Calculated properties

Crystal, Space group, Case, Functional, Remark, Result
MnBi2Se4, P-1, "Sb_{Bi} center (7-fold site), 1 in 8", PBEsol, not the ground state, energy of substitution 0.28 eV
1T-TaS2, -, "two-dimensional crystal, 2 layers", rVV10, -, computed band gap 0.00 eV
Co2P, I4/mmm, "V_{Co}^× center, under +1.5% of biaxial strain in the (001) plane, 24-atom cell", PBEsol, -, mean outward relaxation of the nearest neighbours around the defect 0.025 angstrom; maximum host-atom displacement 0.051 angstrom
BeZnO2, P3m1, "V_{Zn}^× center, 36-atom cell, from the pure elements", PBE, -, E_f 4.73 eV
Mg3SSeTe, Imm2, -, HSE06, -, computed lowest direct bandgap 2.979 eV
LaSiGeTaO8, I-4m2, -, PBEsol, -, transverse sound velocity v_t of the polycrystalline aggregate 3.441 km s⁻¹; Debye characteristic temperature from elastic data 499.9 K
TiPtSi, Pnma, "(010) slab, 7.6 Å film", PBE, doubtful: it includes the strain energy of another functional's geometry, surface energy per unit area 2.24 J m⁻²
Al4PAs3, Pmm2, -, LDA, doubtful: it includes the strain energy of another functional's geometry, E_f -0.49 eV atom⁻¹
Cs2RbI3, I4/mmm, "(110) slab, 3.8 Å film", PBE+D3, -, computed band gap 3.64 eV
2H-WSSe, P63mc, "sheet, 1 layer", HSE06, doubtful, E_vac − E_VBM 5.41 eV
Cd3Se2Te, P3m1, "P_{Se} center (site 2 of 2), 12.5% P", r²SCAN, -, a-axis lattice constant 4.391 angstrom; c-axis lattice parameter 10.95 angstrom; ⟨d⟩ from the doped site to its 4 NNs 2.502 angstrom; per-atom volume change ΔV/V_0 -1.356 %
IrCoSi2, Pmc21, "(010) slab, 12.4 Å film", PBE, -, average nearest-neighbor distance ⟨d_NN⟩ 2.294 angstrom; slab thickness d between the centres of the outermost atoms 11.33 angstrom; separation of the closest pair of atoms 2.261 angstrom